{"formula": "CoPt5Mn2", "sg": "P3m1, No. 156", "xc": "DFT-r2SCAN", "net magnetic moment [μB/atom]": 1.38}
{"formula": "VMnInF6", "sg": "P312, No. 149", "xc": "optB86b-vdW", "net magnetic moment [μB/atom]": 0.78}
{"formula": "MgCo3V4O12", "sg": "Im-3", "xc": "BEEF-vdW", "net magnetic moment [μB/atom]": 0.42}
{"formula": "TiCoAgO4", "sg": "Pnma, No. 62", "xc": "PBE+U", "net magnetic moment [μB/atom]": 0.00}
{"formula": "AuPt6Fe", "sg": "I4/mmm, No. 139", "xc": "BEEF-vdW", "net magnetic moment [μB/atom]": 0.00}
{"formula": "Ag4Cu4Ru", "sg": "I4/mmm, No. 139", "xc": "DFT-PBEsol", "net magnetic moment [μB/atom]": 0.08}
{"formula": "Mn3Nb2Ti", "sg": "P4/mmm, No. 123", "xc": "LDA+SOC", "net magnetic moment [μB/atom]": 0.01}
{"formula": "MnRbTe2", "sg": "I-4m2, No. 119", "xc": "SCAN", "net magnetic moment [μB/atom]": 1.00}
{"formula": "AlFeBi2O6", "sg": "P4/mmm, No. 123", "xc": "vdW-DF2", "net magnetic moment [μB/atom]": 0.43}
{"formula": "Pt3VSe6Te2", "sg": "P3m1, No. 156", "case": "[11-20] axis strained uniaxially by +1%", "xc": "DFT (LDA)", "net magnetic moment [μB/atom]": 0.13}
{"formula": "ZnCu2Mn", "sg": "P4/mmm, No. 123", "case": "(001)-plane biaxial strain: -1.5%", "xc": "DFT-PBEsol", "net magnetic moment [μB/atom]": 0.00}
{"formula": "V2MgO5", "sg": "Cmcm, No. 63", "case": "+3.38% [001]/[100] shear strain", "xc": "DFT-r2SCAN", "net magnetic moment [μB/atom]": 0.25}
{"formula": "Fe2CoMn3", "sg": "P2/m", "case": "-1.5% biaxial strain in the (010) plane", "xc": "DFT-HSE06", "net magnetic moment [μB/atom]": 0.00}
{"formula": "FeSc3Se6", "sg": "R-3, No. 148", "xc": "DFT-HSE06", "remark": "doubtful: the run may have ended in a false, metastable or unconverged electronic or spin state", "net magnetic moment [μB/atom]": 0.40}
{"formula": "SnCoLa", "sg": "P4/nmm, No. 129", "xc": "DFT-r2SCAN", "net magnetic moment [μB/atom]": 0.58}
{"formula": "C15 TaCo2", "sg": "Fd-3m", "xc": "DFT (LDA)", "net magnetic moment [μB/atom]": 0.00}
{"formula": "U2PN2", "sg": "P-3m1, No. 164", "xc": "PBEsol+SOC", "net magnetic moment [μB/atom]": 0.24}
{"formula": "Ni3Fe", "sg": "P4/mmm, No. 123", "case": "same cell size and shape as FePt3", "xc": "DFT-PBEsol", "net magnetic moment [μB/atom]": 0.15, "observed": "unstrained Fe0.25Ni0.75 (Pm-3m): saturation moment per atom = 1.22 μB (single crystal, 300 K, atomically ordered, volume magnetization)"}
{"formula": "Ta2VFe3", "sg": "R-3m", "case": "+1.5% biaxial strain in the (0001) plane", "xc": "vdW-DF2", "net magnetic moment [μB/atom]": 0.40}
{"formula": "SnCuBaF6", "sg": "C2, No. 5", "xc": "DFT-PBEsol", "net magnetic moment [μB/atom]": 0.11}
{"formula": "Ni2GeO4", "sg": "Fd-3m", "case": "-3% uniaxial strain along [110]", "xc": "DFT-PBEsol", "net magnetic moment [μB/atom]": 0.57}
{"formula": "RuNiCoGa", "sg": "F-43m", "xc": "r2SCAN+rVV10", "net magnetic moment [μB/atom]": 0.70}
{"formula": "MnTiHfBa3O9", "sg": "P3m1, No. 156", "xc": "mBJ", "net magnetic moment [μB/atom]": 0.20}
{"formula": "Co2Ag2TeO6", "sg": "C2/m, No. 12", "xc": "r2SCAN+SOC", "net magnetic moment [μB/atom]": 0.55}
{"formula": "SrMnSb2", "sg": "P4/nmm", "case": "+1.5% biaxial strain in the (001) plane, other dimensions held", "xc": "SCAN+rVV10", "net magnetic moment [μB/atom]": 0.00}
{"formula": "HoAgO2", "sg": "R-3m, No. 166", "xc": "DFT-PBEsol", "remark": "not the ground state", "net magnetic moment [μB/atom]": 1.00}
{"formula": "Al5Cu2NiCoRu", "sg": "Amm2, No. 38", "xc": "DFT-r2SCAN", "net magnetic moment [μB/atom]": 0.05}
{"formula": "Fe2Ba2OSe2F2", "sg": "I4/mmm, No. 139", "xc": "OFR2", "net magnetic moment [μB/atom]": 0.89}
{"formula": "MnNi15", "sg": "Pm-3m", "case": "on the lattice of MnFe15", "xc": "DFT-PBEsol", "net magnetic moment [μB/atom]": 0.64}
{"formula": "Cr2FeScO6", "sg": "R3, No. 146", "xc": "BLYP", "remark": "not the ground state", "net magnetic moment [μB/atom]": 1.08}
{"formula": "CoCu2I4", "sg": "Fmm2, No. 42", "case": "(001)-plane biaxial strain: +0.75%", "xc": "DFT-HSE06", "net magnetic moment [μB/atom]": 0.00}
{"formula": "MoMgF6", "sg": "P-31c, No. 163", "case": "(0001)-plane biaxial strain: +1.6%", "xc": "DFT-r2SCAN", "net magnetic moment [μB/atom]": 0.25}